Calculated properties

DFT-HSE06 gives Rh5Ti (#65) (-2% [001] uniaxial strain) a calculated band gap of 0.0 eV.

MACE-MPA-0 (machine-learned potential) gives Al2Ir (#189) a formation energy of -0.8 eV per atom.

DFT-PBEsol predicts that α-titanium (#194) (remark: without LO-TO splitting) has a highest zone-center phonon frequency of 194 cm⁻¹.

DFT-HSE06 gives Ti2Ca3O7 (#139) a volume of 12 Å³ per atom.